{"compound": "rutile TiO2", "space_group": "P42/mnm", "system": "Mg on Ti's site next to a vacancy of O, charge -1, spin 1/2, about C1 symmetry, nucleus: Ti with 6 O at 1.88 to 2.02 Å, 2.93 Å from the atom with the most spin", "method": "DD-PBE0 on HSE06 geometries", "remark": "hardly checked against measurements for such a metal; much of the isotropic part may be the PAW potential's error; the orbital term is left out, and may be large", "isotropic HFCC of titanium-47 [MHz]": 1.41}
{"compound": "HfO2", "space_group": "Pca21", "system": "Hf-site Ti, charge -1, spin 1/2, about C1 symmetry, nucleus: Ti with 7 O at 2.03 to 2.39 Å, part of the defect and with the most spin", "method": "r2SCAN on HSE06 geometries", "remark": "transition-metal guests' couplings missed their lab check; much of the isotropic part may be the PAW potential's error; the electron may be partly the host's own; the orbital term is left out, and may be large; in a test radical the isotropic part was over 25% off the all-electron value", "isotropic HFCC of titanium-47 [MHz]": 25.6}